Computed values

DFT-r2SCAN gives La2Y2O4TeSe (Amm2) a lowest optical phonon at the zone centre (negative if imaginary) of 58.82 cm⁻¹, a mean electronic relative permittivity of 5.912 and a long-wavelength refractive index (mean over directions) of 2.431.

DFT-PBEsol gives TaVCSi (P-3m1) a bulk modulus of 224 GPa.

DFT-r2SCAN predicts that Ba4SnP (No. 123) (using the Sr4SnP cell parameters) has a resistivity times mean free path, ρλ (along c) of 33.06 10⁻¹⁶ Ω m².

DFT-r2SCAN predicts that Ta4ZnGeC2 (No. 187) has a formation energy of -0.49 eV per atom.

DFT-r2SCAN gives Rb2ZrBr6 (No. 87) (remark: without LO-TO splitting) a highest zone-center phonon frequency of 226 cm⁻¹.

DFT-PBEsol gives ZrHfNbN3 (No. 156) a volume of 11.2 Å³ per atom.

DFT-r2SCAN predicts that Hg2MgSe2Te (No. 71) has a density of states within about 0.2 eV of the Fermi level of 0.334 states/eV per atom.

MACE-MPA-0+D3(BJ) (machine-learned potential) predicts that SnGeO4 (No. 47) (remark: without LO-TO splitting) has a highest zone-center phonon frequency of 822 cm⁻¹.

DFT-r2SCAN predicts that TiAl (No. 227) has a volume of 16.3 Å³ per atom.

DFT-HSE06 gives Na3WO3F3 (No. 146) (uniaxial strain ∥ [0001]: +1.2%) a calculated band gap of 6.19 eV.

DFT-r2SCAN predicts that NiPtCl6 (R-3) has a volume of 20.6 Å³ per atom.

DFT-r2SCAN predicts that Mg2Si2PAs3 (No. 5) has a hole mass (harmonic mean over directions) of 0.292 m_e.

DFT-HSE06 predicts that TiTaZnC (No. 160) has a calculated band gap of 0.00 eV.

DFT (LDA) predicts that TiSnS3Te (No. 156) has a formation energy of -0.78 eV per atom.

DFT-HSE06 predicts that VNbWC3 (I4mm) has a density of states within about 0.2 eV of the Fermi level of 0.351 states/eV per atom, a shear modulus (Hill average) of 216.0 GPa, a Young's modulus (Hill average) of 534.1 GPa, an elastic constant C11 of 667.0 GPa, an elastic constant C12 of 257.5 GPa and an elastic constant C13 of 151.9 GPa.

PBEsol0 predicts that LiFeF6 (No. 148) has a calculated band gap of 4.88 eV.